vdW-DF-cx gives C15 NbCr₂ (Fd3̄m) a density of states N(E) averaged over approximately E_F ± 0.4 eV of 1.133 states/eV per atom. AM05 gives Pt replacing Pd (Pt(Pd)) (next to 3 Al and 8 Mg) in Mg₄Pd₂GaAl (P6̄m2) (1 in 8) (remark: doubtful) a density of states N(E) averaged over approximately E_F ± 0.4 eV of 0.277 states/eV per atom. r2SCAN meta-GGA predicts that W3Mo3RuIr (R3) has a density of states N(E) averaged over approximately E_F ± 0.4 eV of 0.960 states/eV per atom. MS2 gives Nb6GaGe (Pm-3) a density of states N(E) averaged over approximately E_F ± 0.4 eV of 1.150 states/eV per atom. r2SCAN meta-GGA predicts that a neutral O-site vacancy (V(O)) (next to 1 Ru and 1 Ti) in Ba₂TiRuO₆ (P4/mmm) (40-atom cell) has a density of states N(E) averaged over approximately E_F ± 0.4 eV of 0.373 states/eV per atom. HISS predicts that F substituting for O in YCu3O4 (Pm-3n) (1 in 16) has a density of states N(E) averaged over approximately E_F ± 0.4 eV of 0.254 states/eV per atom. r²SCAN+SOC gives O replacing F (O(F)) (site 1 of 2) in WHg₂TlF₆ (Immm) (1 in 18) a density of states N(E) averaged over approximately E_F ± 0.4 eV of 0.485 states/eV per atom. HISS gives a neutral Al-on-Ge antisite (Al(Ge)) in Y₃CuAl₃Ge₂ (P31m) (27-atom cell) a density of states N(E) averaged over approximately E_F ± 0.4 eV of 0.319 states/eV per atom.